Calculated properties

Within r2SCAN, a regular Si-Si bond with added NH near the interface of SiO2 on Si(001) (model 2) (1.9 Å from interface 1 on the Si side) (remark: one site in one model; this method missed its lab check) is found to have a N-H bond length (charge state 0) of 1.017 Å, a harmonic N-H stretch wavenumber (charge state 0) of 3468 cm-1, an anharmonic N-H stretch wavenumber (charge state 0) of 3312 cm-1, a harmonic N-D stretch wavenumber (charge state 0) of 2534 cm-1 and an anharmonic N-D stretch wavenumber (charge state 0) of 2451 cm-1.

Within r2SCAN, an O vacancy with added NH near the interface of amorphous Al2O3 on amorphous InGa3Zn2O8 (0.3 Å into the amorphous InGa3Zn2O8 from interface 1) (remark: one site in one model; this method missed its lab check) is found to have a N-H bond length (charge state 0) of 1.021 Å, a harmonic N-H stretch wavenumber (charge state 0) of 3431 cm-1, an anharmonic N-H stretch wavenumber (charge state 0) of 3284 cm-1, a harmonic N-D stretch wavenumber (charge state 0) of 2507 cm-1 and an anharmonic N-D stretch wavenumber (charge state 0) of 2428 cm-1.

a Si dangling bond (backed by two Ge and one O) with added NH2 near the interface of HfO2/SiO2 on Si0.75Ge0.25(001) strained to Si (0.4 Å into Si₀.₇₅Ge₀.₂₅ from interface 4, bottom Si₀.₇₅Ge₀.₂₅ (001) face / SiO₂) was studied in r2SCAN (remark: one site in one model; this method missed its lab check), where its N-H bond length (charge state 0) equals 1.009 Å, its harmonic N-H stretch wavenumber (charge state 0) equals 3587 cm-1, its anharmonic N-H stretch wavenumber (charge state 0) equals 3445 cm-1, its harmonic N-D stretch wavenumber (charge state 0) equals 2621 cm-1 and its anharmonic N-D stretch wavenumber (charge state 0) equals 2545 cm-1.